compound	system	functional	remark	result
amorphous Al₂O₃ with 7.2×10¹⁴ OH/cm²	reaction O-[C6H15Si]* + MoCl5 → O-MoCl4* + [C6H15Si]Cl at a full inhibitor layer of butyl(dimethylamino)dimethylsilane (bound by SiMe2(nBu)(NMe2) + H* → SiC6H15* + C2H7N; 2.7 per nm²), less one molecule per cell,, lateral cell area: 1.11 nm²	optB88-vdW//r2SCAN+rVV10	not checked against measurements; one patch of a glass that a learned potential made; the reference layer relaxed to a lower form; the slab has a lower form	reaction energy (from the separated reactants to the adsorbed products) -1.41 eV; reaction energy (from the separated reactants to the separated products) -1.02 eV
bare Ru(0001)	reaction [C5H6O2]H* + Hf(NMe2)4 → [C5H6O2]Hf(NMe2)3* + HNMe2 (Hf(NMe2)4 = tetrakis(dimethylamido)hafnium) at a full inhibitor layer of acetylacetone (enol) (bound by Hacac → C5H7O2* + ½ H2; 2.5 per nm²), less one molecule per cell,, 1.57 nm² cell	optB88-vdW//r2SCAN+rVV10	not checked against measurements	reaction energy (from the separated reactants to the adsorbed products) -1.86 eV
conversion of adsorbed CH₂C(O)CHC(CH)O and adsorbed oxygen into adsorbed CH₂C(O)CHC(C)O and adsorbed OH on Rh(211)	-	RPBE//rev-vdW-DF2	not checked against measurements	reaction energy (each species adsorbed separately) -0.46 eV
fluorine-functionalized amorphous HfO₂ at a coverage of 6.7 F/nm²	reaction aniline → NHPh* + H* (by N-H scission), lateral cell area: 1.19 nm²	HSE06-D3(BJ)//r2SCAN+rVV10	not checked against measurements; one patch of a glass that a learned potential made; the slab has a lower form	reaction energy (from the separated reactants to the adsorbed products) -0.43 eV
reaction C6H6* → cyclo[CCHCHCHCHCH]* + H* on N/Ti-terminated TiN(100)	-	optB88-vdW//rev-vdW-DF2	not checked against measurements	reaction energy (each species adsorbed separately) 1.07 eV
amorphous SiO₂ with 4.1×10¹⁴ OH/cm²	reaction [C2H3O2]* + Ru(acac)2(CO)2 → [C2H3O2]Ru(acac)2(CO)* + CO (Ru(acac)2(CO)2 = bis(acetylacetonato)dicarbonylruthenium) at a full inhibitor layer of acetic acid (bound by AcOH + OH* → C2H3O2* + H2O; 3.4 per nm²), lateral cell area: 1.45 nm²	HSE06-D3(BJ)//r2SCAN+rVV10	not checked against measurements; one patch of a glass that a learned potential made; the slab has a lower form	reaction energy (from the separated reactants to the adsorbed products) 0.33 eV
the reaction MoOBr* → MoO* + Br* on Mo(111)	-	r2SCAN+rVV10//rev-vdW-DF2	this method puts whole depositions too far uphill	reaction energy (each species adsorbed separately) -0.08 eV
beta-Si₃N₄ (0001) with 6.0 OH and 6.0 NH groups per nm²	reaction AcOH → OAc* + H* (by O-H scission, opening one of the surface's Si-N bonds; AcOH = acetic acid), lateral cell area: 1.50 nm²	rev-vdW-DF2//r2SCAN+rVV10	not checked against measurements; the slab has a lower form	reaction energy (from the separated reactants to the adsorbed products) 0.86 eV